Calculated properties

When a neutral vacant Au site (Va_Au) in Au1 Bi1 Sr1 (F-43m, no. 216) (24-atom supercell) is calculated with GAM, the DOS within ~0.4 eV of E_F is 0.259 states/eV per atom.

When Cd replacing Ga (Cd_Ga) in Mo2GaC MAX phase (P63/mmc, no. 194) (1 out of 8) is calculated with r²SCAN+D3(BJ), the DOS within ~0.4 eV of E_F is 0.531 states/eV per atom.